Simulation summary

amorphous InGaZnO4, Ga atom (bonded to 5 O; 3.03 Å from the defect) at interstitial H (charge +1; as a hydroxyl; nearest metals Ga at 2.6 Å, In at 2.7 Å, In at 2.7 Å, Ga at 3.0 Å and Zn at 3.4 Å) by r2SCAN (remark: not checked against measurements; a learned potential made the glass; includes a lasting rearrangement of the glass; without the cell's charged background, about 0.2 eV higher per unit of positive charge; with the core hole its sign may differ) → Ga 1s XPS binding energy shift (initial-state approximation) referenced to the mean of all Ga sites in the defect-free film 0.31 eV, initial-state Ga 1s core-level shift (CLS) from the same atom's binding energy in the pristine structure -0.18 eV
amorphous Ga-Zn-O with Ga:Zn = 2:1, Ga atom (bonded to 4 O; 3.56 Å from the defect) at interstitial H (charge -1; as H on metal; nearest metals Ga at 1.5 Å, Zn at 2.4 Å, Ga at 2.5 Å, Ga at 2.9 Å and Ga at 3.3 Å) by r2SCAN (remark: not checked against measurements; a learned potential made the glass; usually not the lowest form at this charge; without the cell's charged background, about 0.2 eV higher per unit of positive charge; with the core hole its sign may differ) → Ga 1s XPS binding energy shift (initial-state approximation) referenced to the mean of all Ga sites in the defect-free film -0.28 eV, initial-state Ga 1s core-level shift (CLS) from the same atom's binding energy in the pristine structure 0.09 eV
amorphous In-Ga-O with In:Ga = 1:5, Ga atom (bonded to 5 O; to 4 O without the defect; 2.69 Å from the defect) at interstitial H (charge -1; as a hydroxyl; nearest metals Ga at 2.3 Å, Ga at 2.5 Å, Ga at 2.6 Å, Ga at 2.7 Å and Ga at 2.7 Å) by r2SCAN (remark: not checked against measurements; a learned potential made the glass; metals trap two of the electrons, and in HSE06 such forms are almost never as stable as charge +1; includes a lasting rearrangement of the glass; without the cell's charged background, about 0.2 eV higher per unit of positive charge; with the core hole its sign may differ) → Ga 1s XPS binding energy shift (initial-state approximation) referenced to the mean of all Ga sites in the defect-free film -0.47 eV, initial-state Ga 1s core-level shift (CLS) from the same atom's binding energy in the pristine structure -0.44 eV
amorphous Ga-Zn oxide (Ga:Zn = 1:1), Ga atom (bonded to 4 O; 2.70 Å from the defect) at interstitial H (charge -1; as a hydroxyl; nearest metals Zn at 2.2 Å, Zn at 2.5 Å, Ga at 2.7 Å, Ga at 2.8 Å and Ga at 3.0 Å) by r2SCAN (remark: not checked against measurements; a learned potential made the glass; metals trap two of the electrons; without the cell's charged background, about 0.2 eV higher per unit of positive charge; with the core hole its sign may differ) → Ga 1s XPS binding energy shift (initial-state approximation) referenced to the mean of all Ga sites in the defect-free film 0.04 eV, initial-state Ga 1s core-level shift (CLS) from the same atom's binding energy in the pristine structure 0.01 eV